Simulation summary

formula; space group; theory; calculated minimum vertical band gap [eV]
AgRb₄I₅; Immm; r²SCAN; 2.845
MgHF; P4/nmm; HSE06; 2.551